Calculated properties

- intermetallic Ti2FeRh (P4/mmm): DFT-r2SCAN average net Bader charge per Ti atom 1.33 e, average net Bader charge per Fe atom -1.19 e, average net Bader charge per Rh atom -1.47 e
- intermetallic Sc2Ru2Al (Immm): DFT-r2SCAN average net Bader charge per Sc atom 1.54 e, average net Bader charge per Ru atom -2.21 e, average net Bader charge per Al atom 1.35 e